Simulation summary

## bare Ni(111), ordered monolayer of the alcohol C10H5F17O (R-OH → RO* + ½ H2, R = 1H,1H,2H,2H-perfluorodecyl), 2.75 molecules per nm², 1 per cell
optB88-vdW on rev-vdW-DF2 geometries results
remark: not checked against measurements; uncertain by about 0.2 μB
ΔM_spin of the FM slab upon adsorption: 0.0 μB per molecule